We ran DFT-HSE06 on the (010) surface of Ti3In2Se6 (C2/m) (16.0 Å film) and found that its E_vac − E_F is 4.29 eV.
When the (110) surface of Nb3Au2 (I4/mmm) (4.8 Å film) is calculated with r²SCAN+SOC, the E_vac − E_F is 4.48 eV.
We ran AM05 on a (100)-oriented film of BaAg2GaGe (barium silver gallium germanide) (~9 Å thick, indexed on the ordered crystal's axes, outermost Ag replaced by Zn) and found that its E_vac − E_F is 2.95 eV.
When the (11-20) facet of rhombohedral NiAg2Cu4 intermetallic (R3m) (thickness t = 5.3 Å) is calculated with HSEsol (remark: doubtful), the E_vac − E_F is 4.23 eV.
We ran DFT-PBEsol on the (110) surface of Ru2NiGeSi2 (P4/mmm) (4.2 Å film) and found that its E_vac − E_F is 4.94 eV.
When a (001)-oriented film of Au3Ag4 intermetallic (with a thickness of about 12 Å) is calculated with TM, the E_vac − E_F is 4.46 eV.
We ran DFT-PBEsol on the (10-10) surface of Hf2Fe3Sn (P63/mmc) (8.8 Å film) and found that its E_vac − E_F is 4.04 eV.
We ran DFT-r2SCAN on the (110) surface of TaNbWMo (P4mm) (4.5 Å film) and found that its E_vac − E_F is 4.56 eV.
We ran DFT-PBEsol on a (100)-oriented film of BaTiNiAs2 (barium titanium nickel arsenide) (with a thickness of about 12 Å) and found that its E_vac − E_F is 3.85 eV.
When the (100) surface of Ta2Ni3 (P4/nmm) (6.3 Å film) is calculated with DFT-r2SCAN, the E_vac − E_F is 4.21 eV.
When a (001)-oriented film of HfVO4 (hafnium vanadium oxide) (~10 Å slab cut parallel to {110} of the tetragonal parent structure, with S occupying the outermost O sites) is calculated with DFT-r2SCAN (remark: doubtful), the E_vac − E_F is 6.88 eV.
We ran BEEF-vdW on the (10-10) facet of trigonal Rh2NiZn3 intermetallic (P-3m1) (thickness t = 3.6 Å) and found that its E_vac − E_F is 4.79 eV.
When the (010) facet of monoclinic Sc6Ge2PTe3 (C2/m) (thickness t = 11.8 Å) is calculated with DFT-PBEsol, the E_vac − E_F is 4.03 eV.
When the (110) facet of cubic VCrRuGa intermetallic (F-43m) (thickness t = 6.3 Å) is calculated with SCAN+rVV10 (remark: doubtful), the E_vac − E_F is 4.78 eV.
We ran DFT-PBEsol on the (110) facet of cubic AgSnSb (silver tin antimonide) (F-43m) (thickness t = 7.1 Å) and found that its E_vac − E_F is 4.42 eV.
We ran DFT (LDA) on the (100) facet of tetragonal Ru2YGeSi (I4mm) (thickness t = 8.3 Å) and found that its E_vac − E_F is 4.65 eV.